Q: What does BLYP give for V2TaMoO8 (space group #65)?
A: The DOS near EF (about ±0.4 eV) is 0.482 states/eV per atom, the spin polarization around the Fermi energy is 70.54 % and the maximum spin magnetic moment on a single atom is 1.508 Bohr magnetons.